First-principles data

rev-vdW-DF2 gives the step Ti(CH3CH(CH2)O)* → Ti* + CH3CH(CH2)O* on the Si/Ti-terminated Ti5Si3(0001) surface (remark: the barrier may be too low, as DFT didn't follow the whole path) a Ti-O separation at the saddle point for the dissociating bond of 3.41 angstrom, a magnitude of the TS imaginary frequency with the slab atoms held fixed of 47 cm⁻¹, a Bader charge on the adsorbate in the transition state (net) of -0.24 e and a ZPE(TS) − ZPE(reactant state) of -0.03 eV.